bixbyite yttrium oxide, Sb atom occupying an Y lattice site, Y site in a shell of 6 O, mean radius 2.28 Å, charge states -3 and -4 with net moments of 1 μB and 0 μB respectively | DD-r2SCAN + one-dimensional multiphonon theory with HSE06 coupling (remark: it has rearranged away from the named sites; one charge is never the lowest (negative U); the same atoms are lower as another defect; the repulsion is overstated; such values missed their lab check badly, and real capture can be far faster) | σ_n (direct multiphonon, 300 K, q = -3): 6.8e-20 cm²